DFT results

Q: What does r²SCAN give for an O atom (bonded to 1 Ga and 3 Zn; 3.65 Å from the defect) at an O vacancy (charge 0; the missing O was bonded to 2 Ga and 2 Zn; nearest metals Ga at 1.2 Å, Zn at 1.8 Å, Zn at 1.9 Å, Ga at 2.6 Å and Ga at 2.9 Å) in low-density amorphous InGaZnO4 (5.53 g/cm³) (remark: not checked against measurements; a learned potential made the glass; with the core hole its sign may differ)?
A: The initial-state ΔBE(O 1s) vs. the O mean in the defect-free film is 0.59 eV and the ΔEB(O 1s, initial state) with respect to the same site in the defect-free cell is 0.12 eV.